tetragonal ordered PuSb0.5P0.5 (P4/mmm) by PET-OMat-S (machine-learned potential) → mixing energy relative to PuSb and PuP in the Fm-3m structure 143.2 meV atom⁻¹